DFT results

According to r2SCAN+U, NaLiFe₂Sn₄O₁₂ in C2, No. 5 has a density of 5.06 g/cm³ and an energy above competing phases of 157 meV/atom.
At the r2SCAN+U level, Ba₂V₂O₇ in P-1, No. 2 shows a magnetic moment of 0.00 μB per atom.
According to r2SCAN+U, Li₂Mn₃F₈ in P-1, No. 2 has a formation energy of -3.00 eV per atom.
At the PBEsol+DMFT at 600 K level, Ca₂RuIrO₆ in P2₁/c, No. 14 (double counting: following, bands: pbesol, kelvin: 600) shows a magnetic ions' share of the states at the poorer edge of the gap by DMFT, taken as 0 if there is no gap or a wide band sets it of 10 %.
According to r2SCAN, Sr₂Cu₂CoO₂S₂ in I4/mmm, No. 139 has a magnetisation of 0.00 T.
At the r2SCAN level, Mn₃Al in Immm, No. 71 (NM calculation) shows a formation energy of 0.18 eV per atom.
According to HSE06, Cs₃ScF₆ in P4/mnc, No. 128 has a calculated band gap of 8.53 eV.
At the r2SCAN+DMFT at 600 K, paramagnetic level, CuV₂O₆ in P-1, No. 2 shows a largest instantaneous local moment along one axis by DMFT of 0.93 μB and a paramagnet's largest lasting local moment along one axis by DMFT of 0.80 μB.
At the r2SCAN level, MgP2 in Pna21 shows a bulk modulus of 59 GPa.
At the r2SCAN level, Mg3CrO6 in R-3 shows a bulk modulus of 153 GPa.
At the r2SCAN level, CoGa₂ in P4/mmm, No. 123 shows an energy given off on taking up solid S of 1.32 eV per S atom and a mass that the first step takes up as S of 16.2 %.
At the r2SCAN+rVV10 level, C6H4BO2Br in C2/c shows a magnetic moment of 0.00 μB per atom.
At the r2SCAN+rVV10 level, the (112) surface of B10F12 in I41/a shows a surface energy of 0.15 J/m².
According to AFQMC on cohesion (with the RPA's size correction), GeSi₂O₆ in C2, No. 5 has a cohesive energy by AFQMC of 5.973 eV per atom and a share of the cohesive energy that comes from correlation of 32 %.
According to vdW-DF3-opt2, AuAsS in Pca2₁, No. 29 has a magnetic moment of 0.00 μB per atom.
At the r2SCAN level, YMnSi in Pnma, No. 62 (remark: not an altermagnet) shows a spin polarisation of a current along its best direction of 0.00 %, a largest altermagnetic splitting of 0.00 eV and a mean altermagnetic splitting of 0.000 eV.
According to HSE06, BiScSe₃ in Pnma, No. 62 has a calculated least direct gap of 1.77 eV and a calculated band gap with spin-orbit coupling of 1.25 eV.
At the r2SCAN level, the (20-1) surface of TaCo₂B₂ in C2/m, No. 12 shows a surface energy of 2.78 J/m².
At the r2SCAN level, Ca₄As₂S in I-42d, No. 122 shows a magnetic moment of 0.00 μB per atom.
At the r2SCAN level, NaMg₄As₃ in R-3m, No. 166 shows a shear modulus of 28 GPa and a Young's modulus of 69.1 GPa.
According to r2SCAN, Ti₃InC₂ in P6₃/mmc, No. 194 has a formation energy of -0.89 eV per atom.
At the the RPA on the bulk modulus (on r2SCAN's orbitals) level, Li₅Zr₃S₈ in R-3m, No. 166 shows a bulk modulus by the RPA of 59 GPa.
According to HSE06, ScInTe₃ in R3m, No. 160 has a calculated least direct gap of 1.41 eV and a calculated band gap with spin-orbit coupling of 0.90 eV.
According to r2SCAN, the (101) surface of Nb₅Ge₃ in I4/mcm, No. 140 has a work function of 4.02 eV.
At the r2SCAN level, Ti3H2 in Immm shows a mass that the first step gives off as H2 of 1.38 %.
At the r2SCAN+rVV10 level, Ba₃InAs₃ in Pnma, No. 62 shows a magnetic moment of 0.00 μB per atom.
At the diffusion Monte Carlo on cohesion (with LDA's fixed nodes) level, BaCa₂P₂ in P-3m1, No. 164 shows a cohesive energy by diffusion Monte Carlo of 3.84 eV per atom.
According to r2SCAN, Sr₂NiRh in P2₁/m, No. 11 has an energy given off on taking up N2 of 3.37 eV per molecule and a mass that the first step takes up as N2 of 5.2 %.
According to r2SCAN+U, SmCrTeO₆ in P-31c, No. 163 has a shear modulus of 74 GPa and a Young's modulus of 192 GPa.
At the r2SCAN level, Ti₅Sb in P-62m, No. 189 shows a magnetic moment of 0.01 μB per atom.
At the r2SCAN level, NaCo₄B₄ in P4₂/n, No. 86 shows a largest atomic moment of 0.60 μB, a magnetisation of 0.00 T, a size of the spin polarisation at Fermi level of 0.00 % and a lead of parallel spins over the best other order of -10 meV per magnetic atom.
At the DD-RSH-CAM with spin-orbit coupling level, Ba₂O(SeO₄) in C2/m, No. 12 shows a calculated band gap of 5.82 eV.